{"compound": "betaII-CoLi₂SiO₄", "method": "DFT (r2SCAN)", "calculated density [g/cc]": 3.39, "E_hull (compound itself excluded from the hull) [meV atom⁻¹]": 4, "energy of cohesion [eV/atom]": 5.33}
{"compound": "Rh3In11", "space_group": "Pm", "method": "DFT (r2SCAN)", "average volume per atom [Å³/atom]": 24.0}